compound & symmetry & method & average distance between La and its 3 nearest neighbours [Å] & average distance between Lu and its 3 nearest neighbours [Å] \\
\hline
LaLu3N2Se2F2 & Cm & r²SCAN & 2.398 & 2.267 \\